Simulation summary

alpha-quartz silicon dioxide (P3221, trigonal), Zr_Si-V_Si, most favourable atomic arrangement for each defect charge by DFT-HSE06 (remark: not checked against measurements) -> (0/-1) CTL above the VBM 2.51 eV
zinc-blende ZnSe (F-43m), Sc on Zn's site by DD-RSH-CAM (remark: less sure for a partly filled d or f shell; this method missed its lab check) -> (+1/0) CTL above the VBM 2.94 eV, (+1/0) CTL below the CBM 0.14 eV
WO3 (tungstic oxide) (P21/c, monoclinic), Pd_W by G0W0@r2SCAN + r2SCAN relaxation energies (remark: less sure for a partly filled d or f shell; the host's gap is unsure; not converged with the cell's size; not checked against measurements) -> (+1/-1) CTL above the VBM 1.15 eV, (-1/-2) CTL above the VBM 1.09 eV, (-2/-3) CTL above the VBM 2.53 eV
Al3YN4 (Cm, monoclinic), Ag_Y, ordered alloy by G0W0@r2SCAN + r2SCAN relaxation energies (remark: less sure for a partly filled d or f shell; the host's gap may be too narrow; not converged with the cell's size; not checked against measurements) -> (-1/-2) CTL above the VBM 2.27 eV
rutile GeO2 (P42/mnm), Tc on Ge's site, in its lowest form at each charge by DFT-r2SCAN (remark: not checked against measurements) -> (+2/+1) CTL above the VBM 0.01 eV, pressure derivative of the (+2/+1) level position above the valence-band maximum -4 meV/GPa, pressure dependence of the (+2/+1) level depth below E_C, d(E_C − E_T)/dP 55 meV/GPa
monoclinic zirconium oxide, Zr_i, μ_tot(q = 0) = 0 μB, μ_tot(q = -1) = 1 μB, q = 0 in a metastable atomic configuration by DD-r2SCAN -> (0/-1) CTL above the VBM 5.26 eV, (0/-1) CTL below the CBM 0.75 eV
ordered Mg0.25Zn0.75Se (P-43m, cubic), F_Se, ordered alloy by DD-RSH-CAM (remark: this method missed its lab check) -> (+1/-1) CTL above the VBM 2.68 eV, (+1/-1) CTL below the CBM 0.69 eV
HfSiO4 (I41/amd), interstitial Ag by DFT-HSE06 (remark: a lower state may be missing; the carriers may be the host's own; less sure for a partly filled d or f shell; the host's gap may be too narrow; this method missed its lab check) -> (+2/+1) CTL above the VBM 1.26 eV, (+2/+1) CTL below the CBM 5.99 eV, (+1/-1) CTL above the VBM 5.44 eV, (+1/-1) CTL below the CBM 1.80 eV